First-principles data

With MS0, we obtain for rhombohedral Ni2Cu2Al3(11-20) (R3m, rhombohedral) (6.7 Å film) a calculated E_gap of 0.00 eV. With HSE06, we obtain for monoclinic Co7Ga3(010) (C2/m, monoclinic) (6.0 Å film) a calculated E_gap of 0.00 eV. Calculations on orthorhombic Hf2MoZn2(100) (Cmmm, orthorhombic) (7.3 Å film) with HSE06 yield a calculated E_gap of 0.00 eV. Calculations on NaO3Cl (P213) with PBEsol yield a calculated E_gap of 5.60 eV. Calculations on rock-salt thulium antimonide with HSE06 yield a calculated E_gap of 0.00 eV. Calculations on trigonal Mg2ScPd2(0001) (P-3m1, trigonal) (11.0 Å film) with HSE06 yield a calculated E_gap of 0.00 eV. Calculations on monoclinic ZrSn3S8 (P2/m, monoclinic) with HSE06+D3(BJ) yield a calculated E_gap of 1.32 eV. Calculations on cubic KNa3Nb4O12 (Im-3m, cubic) with HSE06 yield a calculated E_gap of 2.97 eV. With rVV10, we obtain for a sheet of SrH2S2 (P-3m1) (4 layers) a calculated E_gap of 3.32 eV. With HSE06, we obtain for monoclinic Cu2ZrS3 (C2/m, monoclinic) a calculated E_gap of 1.52 eV. Calculations on the (100) surface of Y3Te2Se (I4/mmm) (8.4 Å film) with PBEsol yield a calculated E_gap of 0.00 eV. With r2SCAN, we obtain for rhombohedral SrNiAl2(11-20) (R-3m, rhombohedral) (10.4 Å film) a calculated E_gap of 0.00 eV. With HISS, we obtain for the (110) surface of Zr4NS (I41md) (8.4 Å film) a calculated E_gap of 0.00 eV. Calculations on rhombohedral Ru2PtNiAl4(11-20) (R-3m, rhombohedral) (10.5 Å film) with HSE06 yield a calculated E_gap of 0.00 eV. With r2SCAN+rVV10, we obtain for the (100) surface of Ta4Mo3 (C2/m) (5.1 Å film) a calculated E_gap of 0.00 eV. With MS0, we obtain for tetragonal Ta5Nb4Ru(101) (P4/mmm, tetragonal) (9.5 Å film) a calculated E_gap of 0.00 eV.